Calculated properties

We ran r2SCAN on Cr1 Ti2 (space group #139) (biaxially strained by +3% in the (001) plane) and found that its mean density of states in a window of roughly ±0.2 eV centred on E_F is 1.662 states/eV per atom, its mean Fermi velocity ⟨v_F⟩ is 2.357 10⁵ m/s, its E(ε) − E(0) is 18.18 meV/atom and its average in-plane stress (tensile positive) is 6.368 GPa.